| compound | symmetry | theory | result |
|---|---|---|---|
| La3CoSn2 | Pnma | r²SCAN | average Bader volume of La 26.7 Å³; average Bader volume of Co 21.6 Å³; average Bader volume of Sn 39.2 Å³ |
| KTlIn2Cl8 | I-4 | r²SCAN+rVV10 | average Bader volume of K 20.8 Å³; average Bader volume of Tl 29.9 Å³; average Bader volume of In 16.0 Å³; average Bader volume of Cl 33.1 Å³ |
| RbOsTeO6 | P312 | r²SCAN | average Bader volume of Rb 27.1 Å³; average Bader volume of Os 11.1 Å³; average Bader volume of Te 9.1 Å³; average Bader volume of O 15.6 Å³ |
| VCo6Ga | P4/mmm | r²SCAN | average Bader volume of V 9.2 Å³; average Bader volume of Co 11.6 Å³; average Bader volume of Ga 11.7 Å³ |